DFT results

[DD-r2SCANH] ordered In0.5Al0.5P0.25As0.75 in P-4m2, tetragonal: calculated E_g = 1.92 eV